DFT results

1. TaB₂ (tantalum diboride) (space group P6/mmm): r²SCAN average Bader charge of Ta 1.53 e, average Bader charge of B -0.76 e